Mn8La21Si7C12 (Fm-3m, cubic) by r²SCAN -> cell volume per atom 22.1 Å³/atom